| crystal | case | method | remark | result |
|---|---|---|---|---|
| amorphous W2C with one W atom replaced by P | arithmetic mean over sites | DFT-r2SCAN | not checked against measurements; a learned potential made the glass; some hops end in hardly any well; only 2 sites gave a value; sites were chosen for an easy hop of the host's atom | barrier to jump into a neighbouring W vacancy 0.78 eV; vacancy-hop activation energy relative to W self-diffusion (migration barrier difference minus binding energy) 0.84 eV |
| Be on W's site in amorphous WSi2 | mean over sites | PBEsol on r2SCAN geometries | not checked against measurements; a learned potential made the glass; sites were chosen for an easy hop of the host's atom | barrier to jump into a neighbouring W vacancy 0.76 eV |